Computed values

4H-silicon carbide (P63mc), Mn at the Si position, on the quasi-cubic site of Si, net spin 3 μB at charge 0 and 4 μB at charge -1 | HSE06 + one-dimensional multiphonon theory (remark: from an extrapolated curve; other routes probably dominate; such values missed their lab check badly, and real capture can be far faster) | hole-capture cross section of the -1 charge state at 150 K, direct multiphonon process: 5e-19 cm² | hole-capture cross section of the -1 charge state at 450 K, direct multiphonon process: 5.4e-19 cm² | direct multiphonon hole capture coefficient at room temperature for the defect in charge state -1: 3.4e-12 cm³/s | activation energy of the hole capture cross section near 300 K for charge state -1: 0.01 eV